Simulation summary

Q: What does r2SCAN+rVV10 give for a surface Zn atom (bonded to 3 O, and to C of the adsorbate; 1.2 Å below the adsorbate-free surface's top heavy atom) beside intact adsorbed acetylacetone (enol) on hydroxyl-terminated wurtzite ZnO(0001) with bridging OH at a surface density of 5.6 nm⁻² (0.92 nm⁻² coverage) (remark: the slab has an unscreened polarization field; at best metastable, as a reacted form is lower; a bond of the surface opens)?
A: The smallest bond length d(Zn–O) is 1.96 Å, the max. Zn-O bond distance is 2.01 Å and the Zn(surface)-C(adsorbate) bond distance is 2.13 Å.